Simulation summary

With scalar-relativistic r2SCAN, we obtain for a two-atom system of uncharged Ca and Lu in free space (different orbitals for different spins, lowest state found) an expectation value of S² (2.2 Å apart) of 3.85, an expectation value of S² (2.4 Å apart) of 3.87, an expectation value of S² (2.6 Å apart) of 3.84 and an expectation value of S² (2.8 Å apart) of 1.88. With scalar-relativistic r2SCAN, we obtain for a two-atom system of uncharged B and W in free space (different orbitals for different spins, lowest state found) an expectation value of S² (1 Å apart) of 3.82, an expectation value of S² (1.1 Å apart) of 3.84, an expectation value of S² (1.2 Å apart) of 3.85, an expectation value of S² (1.3 Å apart) of 1.14, an expectation value of S² (1.4 Å apart) of 1.33 and an expectation value of S² (1.5 Å apart) of 1.53. With scalar-relativistic r2SCAN, we obtain for an isolated pair of neutral B and Mg atoms (lowest electronic state found, spin-unrestricted) an expectation value of S² (2.2 Å apart) of 1.26. Calculations on an isolated pair of neutral Mg and Sc atoms (lowest electronic state found, spin-unrestricted) with scalar-relativistic r2SCAN yield an expectation value of S² (1.6 Å apart) of 3.80, an expectation value of S² (1.8 Å apart) of 1.84, an expectation value of S² (2 Å apart) of 1.85, an expectation value of S² (2.2 Å apart) of 3.76, an expectation value of S² (2.4 Å apart) of 3.76 and an expectation value of S² (2.6 Å apart) of 3.76. Calculations on a two-atom system of uncharged Tc and Ru in free space (different orbitals for different spins, lowest state found) with scalar-relativistic r2SCAN yield an expectation value of S² (0.7 Å apart) of 8.75, an expectation value of S² (0.8 Å apart) of 3.80, an expectation value of S² (0.9 Å apart) of 3.79, an expectation value of S² (1 Å apart) of 3.77, an expectation value of S² (1.1 Å apart) of 3.76 and an expectation value of S² (1.2 Å apart) of 3.76. With scalar-relativistic r2SCAN, we obtain for a two-atom system of uncharged Zr and Ba in free space (different orbitals for different spins, lowest state found) an expectation value of S² (2.4 Å apart) of 12 and an expectation value of S² (2.6 Å apart) of 6.12. With scalar-relativistic r2SCAN, we obtain for an isolated pair of neutral Rh and Os atoms (lowest electronic state found, spin-unrestricted) an expectation value of S² (0.9 Å apart) of 3.80, an expectation value of S² (1 Å apart) of 3.78, an expectation value of S² (1.1 Å apart) of 0.76, an expectation value of S² (1.2 Å apart) of 0.76, an expectation value of S² (1.3 Å apart) of 0.76 and an expectation value of S² (1.4 Å apart) of 0.76. Calculations on a two-atom system of uncharged Ne and Rb in free space (different orbitals for different spins, lowest state found) with scalar-relativistic r2SCAN yield an expectation value of S² (1.8 Å apart) of 0.75, an expectation value of S² (2 Å apart) of 0.75, an expectation value of S² (2.2 Å apart) of 0.75, an expectation value of S² (2.4 Å apart) of 0.75, an expectation value of S² (2.6 Å apart) of 0.75 and an expectation value of S² (2.8 Å apart) of 0.75. With scalar-relativistic r2SCAN, we obtain for a two-atom system of uncharged He and Be in free space (different orbitals for different spins, lowest state found) an expectation value of S² (0.05 Å apart) of 2.01, an expectation value of S² (0.07 Å apart) of 2.01, an expectation value of S² (0.1 Å apart) of 2.01, an expectation value of S² (0.125 Å apart) of 2.01, an expectation value of S² (0.15 Å apart) of 0.00 and an expectation value of S² (0.2 Å apart) of 0.00. With scalar-relativistic r2SCAN, we obtain for an isolated pair of neutral Zr and Cs atoms (lowest electronic state found, spin-unrestricted) an expectation value of S² (1.4 Å apart) of 8.77, an expectation value of S² (1.5 Å apart) of 8.76, an expectation value of S² (1.6 Å apart) of 8.76, an expectation value of S² (1.8 Å apart) of 3.77, an expectation value of S² (2 Å apart) of 3.78 and an expectation value of S² (2.2 Å apart) of 3.78. Calculations on a two-atom system of uncharged Li and Ta in free space (different orbitals for different spins, lowest state found) with scalar-relativistic r2SCAN yield an expectation value of S² (0.125 Å apart) of 6.00, an expectation value of S² (0.15 Å apart) of 6.03, an expectation value of S² (0.2 Å apart) of 6.03, an expectation value of S² (0.25 Å apart) of 6.03, an expectation value of S² (0.3 Å apart) of 6.03 and an expectation value of S² (0.35 Å apart) of 6.03. Calculations on a two-atom system of uncharged Sn and Lu in free space (different orbitals for different spins, lowest state found) with scalar-relativistic r2SCAN yield an expectation value of S² (1.5 Å apart) of 0.76, an expectation value of S² (1.6 Å apart) of 0.76, an expectation value of S² (1.8 Å apart) of 0.77, an expectation value of S² (2 Å apart) of 0.78, an expectation value of S² (2.2 Å apart) of 0.82 and an expectation value of S² (2.4 Å apart) of 0.83. With scalar-relativistic r2SCAN, we obtain for a two-atom system of uncharged Co and Tc in free space (different orbitals for different spins, lowest state found) an expectation value of S² (0.6 Å apart) of 6.03, an expectation value of S² (0.7 Å apart) of 6.03, an expectation value of S² (0.8 Å apart) of 6.03, an expectation value of S² (0.9 Å apart) of 6.09, an expectation value of S² (1 Å apart) of 2.04 and an expectation value of S² (1.1 Å apart) of 2.10. Calculations on an isolated pair of neutral Rb and La atoms (lowest electronic state found, spin-unrestricted) with scalar-relativistic r2SCAN yield an expectation value of S² (0.8 Å apart) of 0.00, an expectation value of S² (0.9 Å apart) of 0.00, an expectation value of S² (1 Å apart) of 2.01, an expectation value of S² (1.1 Å apart) of 2.02, an expectation value of S² (1.2 Å apart) of 6.01 and an expectation value of S² (1.3 Å apart) of 6.24. With scalar-relativistic r2SCAN, we obtain for a two-atom system of uncharged I and Ta in free space (different orbitals for different spins, lowest state found) an expectation value of S² (0.4 Å apart) of 2.01, an expectation value of S² (0.45 Å apart) of 1.00, an expectation value of S² (0.5 Å apart) of 2.00, an expectation value of S² (0.6 Å apart) of 0.00, an expectation value of S² (0.7 Å apart) of 0.00 and an expectation value of S² (0.8 Å apart) of 0.00. With scalar-relativistic r2SCAN, we obtain for a two-atom system of uncharged Mn and Zr in free space (different orbitals for different spins, lowest state found) an expectation value of S² (0.6 Å apart) of 0.76, an expectation value of S² (0.7 Å apart) of 0.76, an expectation value of S² (0.8 Å apart) of 0.76, an expectation value of S² (0.9 Å apart) of 0.75, an expectation value of S² (1 Å apart) of 0.75 and an expectation value of S² (1.1 Å apart) of 0.75.